Simulation summary

Ge1 Mg1 N2 [Pmc2₁] was studied in DFT-r2SCAN, where its density equals 4.44 g/cm³, its energy above competing phases equals 38 meV/atom and its cohesive energy equals 4.49 eV/atom. Experimentally, Ge1 Mg1 N2 (Pna21) has a density of 4.41 g/cm³ (X-ray density, X-ray powder diffraction).